DFT results

MoAl2 (space group Cmmm) | HSE12s | lowest optical phonon frequency at Γ (imaginary shown as negative): 151.6 1/cm
silver aluminum selenide AgAlSe<sub>2</sub> (space group P3m1) | PBE0 | lowest optical phonon frequency at Γ (imaginary shown as negative): 39.61 1/cm
ordered Ba<sub>0.25</sub>Sr<sub>0.75</sub>LiSb (space group C2/m) | PET-OMat-S (machine-learned potential) | lowest optical phonon frequency at Γ (imaginary shown as negative): 58.78 1/cm
KCuO (space group I4/mmm), -1.5% biaxial strain in the (001) plane | r2SCAN | lowest optical phonon frequency at Γ (imaginary shown as negative): 57.62 1/cm
Ca2AgSi (space group Fm-3m) | HSE06 | lowest optical phonon frequency at Γ (imaginary shown as negative): 77.40 1/cm
ordered Sc<sub>0.25</sub>Al<sub>0.75</sub>N (space group R3m), (0001)-plane biaxial strain: +1.5% | r2SCAN | lowest optical phonon frequency at Γ (imaginary shown as negative): 106.8 1/cm | ε<sub>∞</sub> (isotropic average): 4.938 | static refractive index n(0) averaged over directions: 2.222 | Δn (n<sub>e</sub> − n<sub>o</sub>): -0.060
lutetium nickel germanide LuNi<sub>4</sub>Ge (space group F-43m) | PBEsol | lowest optical phonon frequency at Γ (imaginary shown as negative): 48.28 1/cm
LaOsH6 (space group R-3m) | MACE-MPA-0 (machine-learned potential) (remark: doubtful: it relaxed to a cell whose proportions differ from the given one's by over 8%) | lowest optical phonon frequency at Γ (imaginary shown as negative): -362.3 1/cm
ordered ZnGa<sub>0.5</sub>Al<sub>0.5</sub> (space group C2/m), 4 GPa | PBEsol | lowest optical phonon frequency at Γ (imaginary shown as negative): 75.94 1/cm
SrMgS2O8 (space group R-3), -1.5% biaxial strain in the (0001) plane | HSE06 | lowest optical phonon frequency at Γ (imaginary shown as negative): 85.30 1/cm
Y3SbSe2 (space group Immm) | HSE06 | lowest optical phonon frequency at Γ (imaginary shown as negative): 67.39 1/cm
Mg2CoSn (space group P63/mmc) | SevenNet-0 (machine-learned potential) | lowest optical phonon frequency at Γ (imaginary shown as negative): 78.06 1/cm
Te (space group P3121), +0.5% uniaxial strain along [0001] | r2SCAN | lowest optical phonon frequency at Γ (imaginary shown as negative): 81.29 1/cm
ordered Ga<sub>0.2</sub>Al<sub>0.8</sub>As<sub>0.2</sub>Sb<sub>0.8</sub> (space group R3m), (0001)-plane biaxial strain: -1.5% | PET-MAD-S 1.6 (machine-learned potential) | lowest optical phonon frequency at Γ (imaginary shown as negative): 38.65 1/cm
Ni3Sn-type Rh<sub>3</sub>Mo | PBEsol | lowest optical phonon frequency at Γ (imaginary shown as negative): 118.0 1/cm
LuH<sub>2</sub>S<sub>2</sub>Cl (space group P2<sub>1</sub>/m) | PBEsol | lowest optical phonon frequency at Γ (imaginary shown as negative): 63.53 1/cm | ε<sub>∞</sub> (isotropic average): 4.629 | static refractive index n(0) averaged over directions: 2.152
calcium cadmium zinc telluride CaCdZn<sub>2</sub>Te<sub>4</sub> (space group R3m) | PBEsol | lowest optical phonon frequency at Γ (imaginary shown as negative): 11.70 1/cm
Nb-Pd compound NbPd<sub>4</sub> (space group I4/m), (001)-plane biaxial strain: -1.5% | r2SCAN | lowest optical phonon frequency at Γ (imaginary shown as negative): 134.3 1/cm
Co-Pd-Pt compound Co<sub>2</sub>PdPt<sub>5</sub> (space group I4/mmm) | HSE06 | lowest optical phonon frequency at Γ (imaginary shown as negative): 68.00 1/cm
ordered Mg<sub>0.2</sub>Cd<sub>0.4</sub>Hg<sub>0.4</sub>Se (space group I-4m2), uniaxially strained by -1.2% along [110] | PBEsol | lowest optical phonon frequency at Γ (imaginary shown as negative): 19.74 1/cm
titanium oxide TiO (space group P-62m) | GFN1-xTB (tight binding) | lowest optical phonon frequency at Γ (imaginary shown as negative): 179.5 1/cm
rocksalt BaO, (001)-plane biaxial strain: -1% | PET-OMat-S (machine-learned potential) | lowest optical phonon frequency at Γ (imaginary shown as negative): 59.96 1/cm
NaCaLaBr6 (space group P3), -2.25% biaxial strain in the (11-20) plane | r2SCAN | lowest optical phonon frequency at Γ (imaginary shown as negative): 44.26 1/cm | ε<sub>∞</sub> (isotropic average): 3.856 | static refractive index n(0) averaged over directions: 1.964
Rh-Pd-Cu-Al compound RhPdCuAl (space group F-43m), 3 GPa | HSE06 | lowest optical phonon frequency at Γ (imaginary shown as negative): 186.7 1/cm
HgZn<sub>5</sub>S<sub>2</sub>Te<sub>4</sub> (space group P3m1) | PET-OMat-S (machine-learned potential) | lowest optical phonon frequency at Γ (imaginary shown as negative): 18.93 1/cm
cesium aluminum selenide CsAlSe<sub>2</sub> (space group C2/c) | PBEsol | lowest optical phonon frequency at Γ (imaginary shown as negative): 29.93 1/cm | ε<sub>∞</sub> (isotropic average): 4.124 | static refractive index n(0) averaged over directions: 2.031
sodium titanium chromium sulfide Na<sub>2</sub>TiCrS<sub>4</sub> (space group P2/m), with the lattice vectors of Na<sub>2</sub>TiCrSe<sub>4</sub> | r2SCAN | lowest optical phonon frequency at Γ (imaginary shown as negative): 88.92 1/cm
Ba-Ni-Zn compound Ba<sub>2</sub>NiZn (space group R3m) | HSE06 | lowest optical phonon frequency at Γ (imaginary shown as negative): 39.40 1/cm
strontium silver selenide SrAg<sub>2</sub>Se<sub>2</sub> (space group I4/mmm) | r2SCAN | lowest optical phonon frequency at Γ (imaginary shown as negative): 40.96 1/cm
Li-Ag-Cu compound Li<sub>5</sub>AgCu<sub>4</sub> (space group Cmmm), uniaxially strained by -0.75% along [100] | MACE-MPA-0 (machine-learned potential) | lowest optical phonon frequency at Γ (imaginary shown as negative): 61.56 1/cm
GaPSSe3 (space group P1), on the lattice of GaAsSSe3 | PBEsol | lowest optical phonon frequency at Γ (imaginary shown as negative): 50.07 1/cm
Ag-Al compound AgAl<sub>4</sub> (space group R-3m), uniaxially strained by -2% along [11-20] | EAM (force field) | lowest optical phonon frequency at Γ (imaginary shown as negative): 54.06 1/cm